Q: What does BEEF-vdW on rev-vdW-DF2 geometries give for an ordered monolayer of the carboxylic acid C5H10O2 (R-COOH → RCOO* + ½ H2, R = butyl) on bare (100)-oriented copper surface (4.51 molecules per nm², 2 per cell) (remark: not checked against measurements)?
A: The grafting energy per molecule from the vapour onto the ungrafted surface (favourable when negative) is -0.85 eV and the work function of the unfunctionalized surface is 4.73 eV.